First-principles data

ordered LiZnAs0.5P0.5 (Cm) by vdW-DF-cx (remark: doubtful: it includes the strain energy of another functional's geometry) => enthalpy of mixing ΔH_mix from the P63mc end members LiZnAs and LiZnP 3.836 meV atom⁻¹